Calculated properties

bare Al(111), C atom (in C5H5Co; bonded to H, 2 C and Co; one of 5 alike) of the adsorbed product of the step CoCp2 → Co(C5H5)* + C5H5*, coverage 0.91 per nm² by r²SCAN ΔSCF on r²SCAN+rVV10 geometries (remark: its lab check passed, but had no case like this; the product may have lower forms) => EB(C 1s) (EF = 0, calibrated to one experimental line) 284.72 eV
bare Pt(111) surface, C atom (bonded to H and 2 C, and to Pt of the surface; one of 3 alike) of intact adsorbed pyridine, surface concentration Γ = 0.94 nm⁻² by PBEsol ΔSCF on r²SCAN+rVV10 geometries (remark: its lab check passed, but had no case like this) => EB(C 1s) (EF = 0, calibrated to one experimental line) 284.43 eV
H/Si0.5Ge0.5(100)-(2×1) with two H per dimer, one on each atom, C atom (in C4H9O; bonded to 3 H and C; one of 3 alike) of reacted tBuOH (split into C4H9O (on Si) and H (on Ge)), surface concentration Γ = 0.82 nm⁻² by PBEsol ΔSCF on r²SCAN+rVV10 geometries (remark: one random arrangement of the alloy; other products may be lower) => C 1s BE (vs. E_vac of the adsorbate-free surface, one-point calibration to experiment) 289.47 eV
bare Ni(111), C atom (in C6H5CoO; bonded to H, 2 C and Co; one of 5 alike) of the adsorbed product of the step CoCp(CO)2 → Co(C5H5)(CO)* + CO*, coverage 1.20 per nm² by PBEsol ΔSCF on r²SCAN+rVV10 geometries (remark: its lab check passed, but had no case like this; the product may have lower forms) => EB(C 1s) (EF = 0, calibrated to one experimental line) 284.11 eV
bare (010) β-Ga2O3, C atom (bonded to 3 H and Si; one of 3 alike) of intact adsorbed SiMe3Cl, surface concentration Γ = 0.73 nm⁻² by HSE06 ΔSCF on r²SCAN+rVV10 geometries (remark: its lab check passed, but had no case like this; the surface is metastable, as it has a lower form; at best metastable, as a reacted form is lower) => C 1s BE (vs. E_vac of the adsorbate-free surface, one-point calibration to experiment) 290.87 eV
clean TiN(100) surface, C atom (in CO; bonded to O, and to Ti of the surface) of the adsorbed product of the step CoCp(CO)2 → Co(C5H5)(CO)* + CO*, surface concentration Γ = 0.86 nm⁻² by PBEsol ΔSCF on r²SCAN+rVV10 geometries (remark: its lab check passed, but had no case like this; the product may have lower forms) => EB(C 1s) (EF = 0, calibrated to one experimental line) 285.97 eV
F- and NH-terminated amorphous Si3N4 (4.3 and 4.3 per nm², respectively), C atom (bonded to 3 H and Ga; one of 3 alike) of intact adsorbed GaMe3, surface concentration Γ = 0.86 nm⁻² by PBEsol ΔSCF on r²SCAN+rVV10 geometries (remark: its lab check passed, but had no case like this; one small patch, and a learned potential made the glass; the surface is metastable, as it has a lower form) => C 1s BE (vs. E_vac of the adsorbate-free surface, one-point calibration to experiment) 288.00 eV
bare Mo(110) surface, C atom (bonded to H, 2 C and Ru; one of 3 alike) of intact adsorbed (benzene)(1,3-cyclohexadiene)ruthenium, surface concentration Γ = 0.89 nm⁻² by PBEsol ΔSCF on r²SCAN+rVV10 geometries (remark: its lab check passed, but had no case like this; partly dissociated, with a bond stretched by over 18%; a charge-transfer final state, so the main line may lie higher) => EB(C 1s) (EF = 0, calibrated to one experimental line) 284.47 eV
hydroxylated wurtzite ZnO(0001) surface with 5.6 OH per nm² in bridge sites, C atom (bonded to 3 H and N; one of 4 alike) of intact adsorbed SiMe2(NMe2)2, surface concentration Γ = 0.92 nm⁻² by HSE06 ΔSCF on r²SCAN+rVV10 geometries (remark: its lab check passed, but had no case like this; the slab has an unscreened polarization field; the slab's own field lowers the top's lines by roughly 0.2 eV against the substrate's; a bond of the surface opens) => C 1s BE (vs. E_vac of the adsorbate-free surface, one-point calibration to experiment) 288.99 eV
Si(100)-(2×1), with one OH and one H on each dimer, and every OH on the same side of the row, C atom (in a molecule with no bond to the surface; bonded to 3 H and C) of intact adsorbed SiMe3(OEt), coverage 0.85 per nm² by r²SCAN ΔSCF on r²SCAN+rVV10 geometries (remark: its lab check passed, but had no case like this; the surface is metastable, as it has a lower form) => C 1s BE (vs. E_vac of the adsorbate-free surface, one-point calibration to experiment) 290.25 eV
bare W(110) surface, C atom (in C4H10O2P; bonded to 3 H and C) of reacted BuPO3H2 (split into C4H10O2P (on W) and OH (on W)), surface concentration Γ = 0.67 nm⁻² by r²SCAN ΔSCF on r²SCAN+rVV10 geometries (remark: its lab check passed, but had no case like this; other products may be lower) => EB(C 1s) (EF = 0, calibrated to one experimental line) 284.61 eV
bare Pd(111), C atom (in C2H5Al; bonded to 2 H, C and Al) of reacted AlEt3 (split into C2H5Al (on Pd) and 2 × C2H5 (on Pd)), coverage 0.95 per nm² by r²SCAN ΔSCF on r²SCAN+rVV10 geometries (remark: its lab check passed, but had no case like this; other products may be lower) => EB(C 1s) (EF = 0, calibrated to one experimental line) 283.44 eV
bare Ir(111) surface, C atom (in C2H6N; bonded to 3 H and N; one of 2 alike) of the adsorbed product of the step Ta(NMe2)5 → Ta(NMe2)4* + NMe2*, surface concentration Γ = 0.98 nm⁻² by r²SCAN ΔSCF on r²SCAN+rVV10 geometries (remark: its lab check passed, but had no case like this; the product may have lower forms) => EB(C 1s) (EF = 0, calibrated to one experimental line) 284.91 eV
bare Rh(111) surface, C atom (bonded to H and 2 C, and to Rh of the surface; one of 4 alike) of intact adsorbed HfCp(NMe2)3, surface concentration Γ = 1.01 nm⁻² by r²SCAN ΔSCF on r²SCAN+rVV10 geometries (remark: its lab check passed, but had no case like this; partly dissociated, with a bond stretched by over 18%) => EB(C 1s) (EF = 0, calibrated to one experimental line) 284.04 eV
bare Co(0001), C atom (bonded to 2 H and 2 C; one of 2 alike) of intact adsorbed tricarbonyl(1,3-cyclohexadiene)ruthenium, coverage 1.19 per nm² by r²SCAN ΔSCF on r²SCAN+rVV10 geometries (remark: its lab check passed, but had no case like this; the hole is probably overscreened in this small cell; a charge-transfer final state, so the main line may lie higher) => EB(C 1s) (EF = 0, calibrated to one experimental line) 284.78 eV
hydroxyl-covered monoclinic ZrO2(-111) with a bridging OH density of 4.5 × 10¹⁴ cm⁻², C atom (bonded to 3 H and O; one of 4 alike) of intact adsorbed Hf(OMe)4, surface concentration Γ = 0.75 nm⁻² by HSE06 ΔSCF on r²SCAN+rVV10 geometries (remark: its lab check passed, but had no case like this; a bond of the surface opens) => C 1s BE (vs. E_vac of the adsorbate-free surface, one-point calibration to experiment) 291.29 eV
anatase TiO2(001) hydroxylated to 4.7 terminal OH groups/nm², C atom (in C2H3O2; bonded to 3 H and C) of the adsorbed product of the step OH* + AcOH → OAc* + H2O, surface concentration Γ = 0.78 nm⁻² by r²SCAN ΔSCF on r²SCAN+rVV10 geometries (remark: the real surface's full reconstruction is left out; the product may have lower forms) => C 1s BE (vs. E_vac of the adsorbate-free surface, one-point calibration to experiment) 290.50 eV
Ru(0001), with a quarter layer of O in hcp hollows (2×2), C atom (in C13H17HfO; bonded to H, 2 C and Hf; one of 8 alike) of reacted Hf(MeCp)2Me(OMe) (split into C13H17HfO (on O) and CH3 (on Ru)), coverage 0.57 per nm² by RPBE ΔSCF on r²SCAN+rVV10 geometries (remark: its lab check passed, but had no case like this; other products may be lower; a charge-transfer final state, so the main line may lie higher) => EB(C 1s) (EF = 0, calibrated to one experimental line) 284.60 eV
clean GaAs(110) surface, C atom (bonded to 3 H and C; one of 4 alike) of intact adsorbed Si(OEt)4, surface concentration Γ = 0.74 nm⁻² by HSE06 ΔSCF on r²SCAN+rVV10 geometries (remark: its lab check passed, but had no case like this) => C 1s BE (vs. E_vac of the adsorbate-free surface, one-point calibration to experiment) 290.43 eV
clean Cu2O(111) surface, C atom (in CH3Al; bonded to 3 H and Al) of reacted AlMe3 (split into CH3Al (on O), CH3 (on O) and CH3CuO (with CuO from the slab, with no bond to the surface)), surface concentration Γ = 0.81 nm⁻² by PBEsol ΔSCF on r²SCAN+rVV10 geometries (remark: its lab check passed, but had no case like this; another termination may be more stable; the surface is metastable, as it has a lower form; includes a rearrangement of the slab; other products may be lower) => C 1s BE (vs. E_vac of the adsorbate-free surface, one-point calibration to experiment) 288.84 eV
F-terminated amorphous HfO2 (6.7 F nm⁻²), C atom (bonded to 3 H and N; one of 6 alike) of intact adsorbed HfCp(NMe2)3, surface concentration Γ = 0.84 nm⁻² by PBEsol ΔSCF on r²SCAN+rVV10 geometries (remark: its lab check passed, but had no case like this; one small patch, and a learned potential made the glass; the surface is metastable, as it has a lower form) => C 1s BE (vs. E_vac of the adsorbate-free surface, one-point calibration to experiment) 291.02 eV
GaN(0001) surface with 3/4 of the topmost Ga atoms terminated by NH2 and the remaining 1/4 by NH3, C atom (in C5HF6O2, which has no bond to the surface; bonded to O and 2 C; one of 2 alike) of reacted hexafluoroacetylacetone (enol) (split into C5HF6O2 (with no bond to the surface) and H (on N)), surface concentration Γ = 0.95 nm⁻² by HSE06 ΔSCF on r²SCAN+rVV10 geometries (remark: its lab check passed, but had no case like this; the slab has an unscreened polarization field; the slab's own field lowers the top's lines by roughly 0.2 eV against the substrate's; other products may be lower) => C 1s BE (vs. E_vac of the adsorbate-free surface, one-point calibration to experiment) 291.28 eV
bare NiSi(010), in the setting Pnma, whose b is the shortest axis, C atom (bonded to N and 3 C; one of 2 alike) of intact adsorbed W(NtBu)2(NMe2)2, coverage 0.44 per nm² by RPBE ΔSCF on r²SCAN+rVV10 geometries (remark: its lab check passed, but had no case like this; the thin slab distorts; the surface is metastable, as it has a lower form; partly dissociated, with a bond stretched by over 18%) => EB(C 1s) (EF = 0, calibrated to one experimental line) 286.13 eV
bare Ge(100), with buckled dimers (p(2×2)), C atom (in C6H18N3Zr; bonded to 3 H and N; C-N 1.47 Å) of the adsorbed product of the step Zr(NMe2)4 → Zr(NMe2)3* + NMe2*, coverage 0.78 per nm² by PBEsol ΔSCF on r²SCAN+rVV10 geometries (remark: its lab check passed, but had no case like this; the product may have lower forms) => C 1s BE (vs. E_vac of the adsorbate-free surface, one-point calibration to experiment) 290.76 eV